## Ti₃HfCN₃ (space group R3m, #160), +1.5% (0001) biaxial strain
PET-OMAD-S (machine-learned potential) results
strain energy: 6.072 meV per atom
mean in-plane stress σ∥ (positive = tensile): 6.547 GPa

## MoTe₂ (molybdenum telluride), nanosheet, +1% in-plane biaxial strain
LAK results
strain energy: 2.128 meV per atom
average in-plane stress (tensile positive): 0.968 N/m

## GaAs (gallium arsenide), +3% (001) biaxial strain
Tersoff (force field) results
strain energy: 15.79 meV per atom
mean in-plane stress σ∥ (positive = tensile): 3.569 GPa

## YGe₂InTe₅ (space group P3m1, #156), -2% (0001) biaxial strain
rev-vdW-DF2 results
strain energy: 6.296 meV per atom
mean in-plane stress σ∥ (positive = tensile): -1.678 GPa

## InAlO3 (space group R32), +2.25% uniaxial strain along [1-100], other dimensions held
PET-MAD-S 1.6 (machine-learned potential) results
strain energy: 5.981 meV per atom
uniaxial stress (tension positive): 7.904 GPa

## Zr₆CoAl₂ intermetallic (space group P-62m, #189), +1.5% [11-20] uniaxial strain
EAM (force field) results
remark: doubtful: it relaxed to a cell whose proportions differ from the given one's by over 8%
strain energy: 1.024 meV per atom
uniaxial stress (tension positive): 1.039 GPa

## Cd₄Zn₄STe₇ (space group Cm, #8), +1% (100) biaxial strain
Stillinger-Weber (force field) results
strain energy: 1.499 meV per atom
mean in-plane stress σ∥ (positive = tensile): 0.814 GPa

## Fe₂Co₄InAl intermetallic (space group R-3m, #166), +3.6% (0001) biaxial strain
SevenNet-l3i5 (machine-learned potential) results
strain energy: 33.58 meV per atom
mean in-plane stress σ∥ (positive = tensile): 11.41 GPa